* YScInN$_{3}$ (Cm, #8): PET-OMat-S (machine-learned potential) E$_{f}$ -1.12 eV atom⁻¹